DFT results

r2SCAN+rVV10 predicts that a surface O atom (bonded to 2 Hf, and to Ga of the adsorbate; 0.3 Å below the adsorbate-free surface's top heavy atom) beside intact adsorbed GaMe3 on bare monoclinic HfO2(001) (coverage 0.95 per nm²) (remark: the surface is metastable, as it has a lower form) has a d$_{min}$(O–Hf) of 2.00 Å, a longest O–Hf bond length of 2.36 Å and a surface–adsorbate O–Ga bond length of 1.96 Å.